DFT results

[HSE06] an O vacancy with added N near the interface of amorphous Al2O3 on amorphous InGaZn4O7, 0.2 Å into the amorphous Al2O3 from interface 1 (remark: one site in one model; a metastable level; this method missed its lab check): transition level above valence band of amorphous InGaZn4O7 (+1/0) = 1.28 eV, transition level above valence band of amorphous InGaZn4O7 (0/-1) = 1.22 eV
[TASK] interstitial O near the interface of amorphous HfO2 on amorphous InGaZn4O7, 1.2 Å into the amorphous HfO2 from interface 1, bonded to 2 O at charge +2, bonded to 2 Hf + 1 Zn at charge -2 (remark: one site in one model; the glass itself may hold the carrier; the defect moves or rebonds away from this site; its depth differs with its charge; the same calculation in HSE06 missed its lab check): transition level above valence band of amorphous InGaZn4O7 (+2/0) = 0.11 eV